Computed values

Zn₇S₃Te₄ (#44); rVV10 (remark: doubtful: it includes the strain energy of another functional's geometry); heat of formation: -0.58 eV/atom
Hf₃VN₄ (#25); OFR2 (remark: doubtful: it includes the strain energy of another functional's geometry); heat of formation: -1.72 eV/atom
WRu₃ (#221); DFT-HSE06 (remark: doubtful: it includes the strain energy of another functional's geometry); heat of formation: -0.03 eV/atom
BaLaAgS3 (Cmcm); DFT-HSE06; heat of formation: -1.88 eV/atom
Hg3Ga3SbAs2Te3 (Cm); DFT-r2SCAN; heat of formation: -0.22 eV/atom
AgGa₂AsTe₂ (#119); PET-MAD-S 1.6 (machine-learned potential); heat of formation: -0.36 eV/atom
NaLuBi₂O₆ (#146); DFT-r2SCAN; heat of formation: -1.88 eV/atom
TaWInC (#187); AM05; heat of formation: -0.15 eV/atom
SrNiRuSiGe (C2221); DFT (LDA) (remark: doubtful: it includes the strain energy of another functional's geometry); heat of formation: -0.60 eV/atom
Zr6Ta3IrRh2 (Cmmm); r²SCAN+D3(BJ); heat of formation: -0.42 eV/atom
ZrAuHg4 (P6/mmm); SevenNet-l3i5 (machine-learned potential); heat of formation: 0.00 eV/atom
TaRuCoZn (#216); RPA@r²SCAN; heat of formation: -0.29 eV/atom
Sr₈CoIrAu₂ (#139); SevenNet-0 (machine-learned potential); heat of formation: -0.25 eV/atom
AgIF₆ (#225); SevenNet-0 (machine-learned potential); heat of formation: -1.40 eV/atom
Li2MgHgN2 (R3m); DFT (LDA) (remark: doubtful: it includes the strain energy of another functional's geometry); heat of formation: -0.35 eV/atom
Ti₃C (#71); r²SCAN+rVV10; heat of formation: -0.52 eV/atom
CaZn2P (Cm); DFT-r2SCAN (remark: doubtful); heat of formation: -0.48 eV/atom
Sr₂CuPdCl₈ (#69); DFT-PBEsol (remark: not the ground state); heat of formation: -1.52 eV/atom
LaPO₃ (#160); AM05 (remark: doubtful: it includes the strain energy of another functional's geometry); heat of formation: -2.59 eV/atom
MgCdSc₈Zr₂ (#139); SCAN+rVV10 (remark: doubtful: it includes the strain energy of another functional's geometry); heat of formation: -0.06 eV/atom
LuNbS₄ (#88); r²SCAN+D3(BJ)-ATM (remark: doubtful: it includes the strain energy of another functional's geometry); heat of formation: -1.48 eV/atom
La₂Cu (#58); BLYP; heat of formation: 0.02 eV/atom
V₃Co₂Ir (#12); MACE-MPA-0 (machine-learned potential); heat of formation: -0.28 eV/atom
Mg₂AuAg (#225), starting from the Fm-3m structure; RPA@r²SCAN; heat of formation: -0.40 eV/atom